Calculated properties

crystal	system	method	remark	result
amorphous 10:1:1 indium-gallium-zinc oxide	O vacancy (charge +1; the missing O was bonded to 2 In and 1 Ga; nearest metals In at 1.8 Å, In at 2.2 Å, Ga at 2.8 Å, In at 3.2 Å and In at 3.5 Å)	r²SCAN	not checked against measurements; a learned potential made the glass; it may ionize in a larger cell; this form is never the stable one in HSE06	standard deviation of the whole ESR pattern from In, Ga and H hyperfine splittings 448.3 mT; standard deviation of the whole ESR pattern from In, Ga and H hyperfine splittings (without the nucleus that adds most) 21.6 mT; participation ratio of the spin (as a share of a cell of about 180 atoms) 0.034
Ga-Zn-O in the amorphous phase (Ga:Zn at. ratio 1:5)	O vacancy holding one H (charge 0; as H on metal; the missing O was bonded to 4 Zn; nearest metals Zn at 1.9 Å, Zn at 1.9 Å, Zn at 2.2 Å, Zn at 2.7 Å and Zn at 2.9 Å)	r²SCAN	not checked against measurements; a learned potential made the glass; it may ionize in a larger cell; this form is never the stable one in HSE06	standard deviation of the whole ESR pattern from In, Ga and H hyperfine splittings 3.5 mT; standard deviation of the whole ESR pattern from In, Ga and H hyperfine splittings (without the nucleus that adds most) 2.5 mT; participation ratio of the spin (as a share of a cell of about 150 atoms) 0.062
Ga-Zn-O in the amorphous phase (Ga:Zn at. ratio 2:1)	O vacancy with one H 3.0 Å away (charge 0; as H on metal; the missing O was bonded to 2 Ga and 2 Zn; the metals nearest to the vacant site are Ga at 1.9 Å, Zn at 2.1 Å, Ga at 2.1 Å, Zn at 3.2 Å and Ga at 3.2 Å)	LAK on r2SCAN geometries	not checked against measurements; a learned potential made the glass; this form is never the stable one in HSE06	standard deviation of the whole ESR pattern from In, Ga and H hyperfine splittings 95.6 mT; standard deviation of the whole ESR pattern from In, Ga and H hyperfine splittings (without the nucleus that adds most) 3.1 mT; participation ratio of the spin (as a share of a cell of about 170 atoms) 0.035
amorphous In-Ga-Zn oxide (In:Ga:Zn = 2:3:1)	O vacancy holding one H (charge 0; as H on metal; the missing O was bonded to 1 In, 2 Ga and 1 Zn; nearest metals Ga at 1.8 Å, Ga at 2.2 Å, In at 2.4 Å, Zn at 2.9 Å and Ga at 3.6 Å)	HSE06 on r2SCAN geometries	not checked against measurements; a learned potential made the glass; it may ionize in a larger cell; this form is never the stable one in HSE06	standard deviation of the whole ESR pattern from In, Ga and H hyperfine splittings 132.0 mT; standard deviation of the whole ESR pattern from In, Ga and H hyperfine splittings (without the nucleus that adds most) 26.8 mT; participation ratio of the spin (as a share of a cell of about 170 atoms) 0.035
amorphous In-Ga-Zn oxide (In:Ga:Zn = 2:1:2)	O vacancy with one H 3.8 Å away (charge 0; as H on metal; the missing O was bonded to 2 In and 1 Zn; the metals nearest to the vacant site are Zn at 1.6 Å, Ga at 1.8 Å, Zn at 2.2 Å, Zn at 3.1 Å and In at 3.1 Å)	r²SCAN	not checked against measurements; a learned potential made the glass; this form is never the stable one in HSE06	standard deviation of the whole ESR pattern from In, Ga and H hyperfine splittings 59.0 mT; standard deviation of the whole ESR pattern from In, Ga and H hyperfine splittings (without the nucleus that adds most) 6.4 mT; participation ratio of the spin (as a share of a cell of about 160 atoms) 0.050
amorphous InGaZnO4 of low density (5.53 g/cm³)	O vacancy holding one H (charge 0; as H on metal; the missing O was bonded to 1 Ga and 2 Zn; nearest metals Zn at 1.6 Å, Zn at 1.8 Å, Ga at 2.2 Å, Zn at 3.3 Å and Ga at 3.3 Å)	LAK on r2SCAN geometries	not checked against measurements; a learned potential made the glass; this form is never the stable one in HSE06	standard deviation of the whole ESR pattern from In, Ga and H hyperfine splittings 137.7 mT; standard deviation of the whole ESR pattern from In, Ga and H hyperfine splittings (without the nucleus that adds most) 6.0 mT; participation ratio of the spin (as a share of a cell of about 170 atoms) 0.026
amorphous In-Ga-Zn oxide (In:Ga:Zn = 1:4:1)	O vacancy (charge +1; the missing O was bonded to 2 Ga and 1 Zn; nearest metals Ga at 1.7 Å, Ga at 2.5 Å, Zn at 2.6 Å, Ga at 2.9 Å and Ga at 3.5 Å)	LAK on r2SCAN geometries	not checked against measurements; a learned potential made the glass; it may ionize in a larger cell; this form is never the stable one in HSE06	standard deviation of the whole ESR pattern from In, Ga and H hyperfine splittings 140.3 mT; standard deviation of the whole ESR pattern from In, Ga and H hyperfine splittings (without the nucleus that adds most) 16.5 mT; participation ratio of the spin (as a share of a cell of about 170 atoms) 0.027
Ga-Zn-O in the amorphous phase (Ga:Zn at. ratio 1:2)	O vacancy with one H 2.9 Å away (charge 0; as H on metal; the missing O was bonded to 1 Ga and 3 Zn; the metals nearest to the vacant site are Zn at 1.7 Å, Zn at 1.9 Å, Ga at 3.4 Å, Zn at 3.4 Å and Ga at 3.6 Å)	r²SCAN	not checked against measurements; a learned potential made the glass; this form is never the stable one in HSE06	standard deviation of the whole ESR pattern from In, Ga and H hyperfine splittings 1.7 mT; standard deviation of the whole ESR pattern from In, Ga and H hyperfine splittings (without the nucleus that adds most) 1.3 mT; participation ratio of the spin (as a share of a cell of about 160 atoms) 0.046